DFT results

Compound & Case & Functional & Remark & Quadrupole coupling C_Q of ¹⁷O [MHz] \\
\hline
amorphous InGaZnO4 (cooled at 270 K/ps) & O atom (bonded to 3 In and 1 Zn; 3.57 Å from the defect) at interstitial H (charge -1; as a hydroxyl; nearest metals Zn at 2.5 Å, In at 2.7 Å, Ga at 2.9 Å, In at 3.0 Å and In at 3.0 Å) & LAK on r2SCAN geometries & such values missed their lab check; a learned potential made the glass; it may ionize in a larger cell; metals trap two of the electrons, and in HSE06 such forms are almost never as stable as charge +1 & 2.98 \\